rhombohedral Al₄C₃, +1.6% biaxial strain in the (0001) plane; GGA-PBE; hole effective mass m_h* harmonically averaged over directions: 0.699 m0; strain-induced change in total energy: 7.436 meV atom⁻¹; average in-plane stress (tensile positive): 6.216 GPa
Mg₂GeSnO₆ in Cc, No. 9, +1.5% biaxial strain in the (100) plane; AM05; hole effective mass m_h* harmonically averaged over directions: 4.243 m0
orthorhombic CaHfO₃, +1.5% biaxial strain in the (100) plane; LDA; hole effective mass m_h* harmonically averaged over directions: 0.799 m0; strain-induced change in total energy: 5.167 meV atom⁻¹; average in-plane stress (tensile positive): 4.718 GPa
KNaH₂Se₂ in Pm, No. 6; revPBE; hole effective mass m_h* harmonically averaged over directions: 0.817 m0